DFT results

compound  symmetry  case  method  median free path of the heat carriers [nm]  median speed of heat-carrying phonons [km/s]  median relaxation time of heat-carrying phonons [ps]
PtCaTeO₆  No. 149  at T = 300 K  r²SCAN  47  2.8  16
NbInO₄  No. 30  at T = 300 K  r²SCAN  42  3.0  12
Zr₂MgO₅  No. 63  at T = 600 K  r²SCAN  30  3.6  6.7
Sr₂BaAs₄  No. 43  at T = 600 K  r2SCAN+rVV10  13  2.0  6.4
BeLiN  No. 14  at T = 300 K  r²SCAN  28  5.4  4.2
WOF₃  No. 19  at T = 600 K  r2SCAN+U  6.3  1.9  3.7
Ni₂YSbO₆  No. 146  at T = 300 K  r2SCAN+U  72  3.3  17
Cu2CdSnSe2S2  C2  at 300 K  r²SCAN  170  2.1  56
ZnBaOS  No. 63  at T = 600 K  r²SCAN  12  2.4  4.8
ZrHfSeS₅  No. 6  at T = 300 K  r2SCAN+rVV10  69  2.4  24
Al₂CS  No. 115  at T = 300 K  r²SCAN  130  4.6  27
Sc₂Nd₂BaO₇  No. 136  at T = 600 K  r²SCAN  22  2.9  7.6